{"formula": "near-interface trivalent germanium (two Ge back bonds, one O back bond), HfO2 on Ge(001)", "case": "0.4 Å into the Ge from interface 2, the lower (001) face of Ge against HfO2, total charge +1, reaction: Ge-H → bare Ge + H in a nearby bond", "xc": "r²SCAN + harmonic transition-state theory", "remark": "one path at one site in one model; a route with other bond changes is lower; more than one step, with one saddle converged; a carrier stays in the bands, so the reacting atoms have another charge; only H's modes are counted; no tunnelling; not checked against measurements", "H/D KIE for the forward step at 125 °C": 1.9, "H/D KIE for the forward step at 400 °C": 1.6, "H/D KIE for the reverse step at 125 °C": 1.6, "H/D KIE for the reverse step at 400 °C": 1.5}
{"formula": "single O vacancy in the near-interface region of an amorphous SiO2/(-201)-oriented β-Ga2O3 structure", "case": "0.9 Å into the β-Ga2O3 from interface 2, total charge +1, reaction: H in the O vacancy → the vacancy + H on a nearby anion", "xc": "r²SCAN + harmonic transition-state theory", "remark": "one path at one site in one model; only H's modes are counted; no tunnelling; not checked against measurements", "H/D KIE for the forward step at 125 °C": 1.9, "H/D KIE for the forward step at 400 °C": 1.6}
{"formula": "•Ge≡Si3 dangling-bond center close to the SiO2/relaxed Si0.75Ge0.25(001) interface", "case": "0.5 Å into the Si0.75Ge0.25 from interface 2, total charge 0, reaction: Ge• + HF → Ge-F + H", "xc": "r²SCAN + harmonic transition-state theory", "remark": "one path at one site in one model; the released atom ends up bonded, not free; only H's modes are counted, with one too many at the saddle; no tunnelling; not checked against measurements", "H/D KIE for the forward step at 125 °C": 2.8, "H/D KIE for the forward step at 400 °C": 1.7}
{"formula": "Ge dangling bond bonded to two O atoms and one Ge atom near the interface between GeO2 and Ge(001) in model 2", "case": "1.1 Å into the amorphous GeO2 from interface 1, total charge 0, reaction: Ge-H → bare Ge + H on a nearby anion", "xc": "r²SCAN + harmonic transition-state theory", "remark": "one path at one site in one model; only H's modes are counted; no tunnelling; not checked against measurements", "H/D KIE for the forward step at 125 °C": 2.3, "H/D KIE for the forward step at 400 °C": 1.8}